InAlP2:S (space group P-4m2) with S substituting 3.12% of P, [S_P] = 6.8×10²⁰ cm⁻³ (ordered alloy host at its undoped r2SCAN lattice constants, with a periodic neutral impurity array) was studied in r2SCAN (remark: not checked against measurements), where its spin-orbit correction to the Fermi energy measured from the conduction band minimum of the undoped host with rigid bands at the same electron density equals 0.024 eV.
nitrogen-doped 2H-MoS2 (P63/mmc) at a doping level of 5.8×10²⁰ atoms/cm³ (1.56% S-site substitution) (bulk layered structure, superlattice of neutral dopant atoms, dopant-free r2SCAN+rVV10 cell parameters) was studied in r2SCAN on r2SCAN+rVV10 geometries (remark: not checked against measurements), where its change in Fermi level penetration into the valence band caused by the spin–orbit interaction (undoped host, rigid-band model, matched hole concentration) equals 0.000 eV.
Within r2SCAN, C-doped GaSb (F-43m, 2.7×10²⁰ cm⁻³, 1.56% of Sb sites substituted) (periodic dopants (q = 0), undoped r2SCAN+rVV10 cell) (remark: not checked against measurements) is found to have a change in Fermi level penetration into the valence band caused by the spin–orbit interaction (undoped host, rigid-band model, matched hole concentration) of 0.139 eV.
As-doped CdTe (F-43m, 9.0×10²⁰ cm⁻³, 6.25% of Te sites substituted) (periodic dopants (q = 0), undoped r2SCAN+rVV10 cell) was studied in r2SCAN (remark: not checked against measurements), where its change in Fermi level penetration into the valence band caused by the spin–orbit interaction (undoped host, rigid-band model, matched hole concentration) equals 0.146 eV.
InN (P63mc) with Ge on 6.25% of the In sites (2.0×10²¹ cm⁻³) (periodic array of neutral dopants, at the undoped r2SCAN lattice) was studied in r2SCAN (remark: not checked against measurements), where its spin-orbit correction to the Fermi energy measured from the conduction band minimum of the undoped host with rigid bands at the same electron density equals -0.002 eV.
Within r2SCAN, Zn2SnO4 (P4122) with Si on 6.25% of the Zn sites (1.5×10²¹ cm⁻³) (periodic array of neutral dopants, site beside 4 O, at the undoped r2SCAN lattice, site symmetry 2) (remark: not checked against measurements; another form is close in energy, and other methods may prefer it) is found to have a spin-orbit correction to the Fermi energy measured from the conduction band minimum of the undoped host with rigid bands at the same electron density of -0.001 eV.
Within r2SCAN, InN:Sn (P63mc, [Sn] = 2.0×10²¹ cm⁻³, 6.25% of In sites) (host at its undoped r2SCAN lattice constants, with an ordered array of neutral impurities) (remark: not checked against measurements) is found to have a spin-orbit correction to the Fermi energy measured from the conduction band minimum of the undoped host with rigid bands at the same electron density of -0.002 eV.